We ran PBEsol ΔSCF on r2SCAN+rVV10 geometries on a Si atom (bonded to N and 3 C) of intact adsorbed SiMe3(NMe2) on clean Co(0001) surface (θ = 1.19 nm⁻²) (remark: its lab check passed, but had no case like this; the hole is probably overscreened in this small cell) and found that its BE(Si 2p3/2) relative to the Fermi edge with single-line experimental calibration is 100.94 eV.
When a Ga atom (neighbours O at 1.84, 1.85, 1.87 and 1.88 Å; nearest metal Ga at 3.07 Å; 3.31 Å from the defect) at an O vacancy (charge +1; the missing O was bonded to 2 In and 1 Ga; nearest metals In at 1.1 Å, In at 2.4 Å, Ga at 2.9 Å, Ga at 3.3 Å and Zn at 3.7 Å) in a-InGaZnO<sub>4</sub> (cooling rate 270 K/ps) is calculated with r2SCAN (remark: a learned potential made the glass; the structure isn't a minimum in HSE06; this form is never the stable one in HSE06), the l = 0 component of the spin population in the atom's PAW augmentation sphere is 0.002 electrons, the spin-up minus spin-down p occupancy of the atom's PAW sphere is -0.001 electrons and the on-site d spin population (PAW sphere) is 0.002 electrons.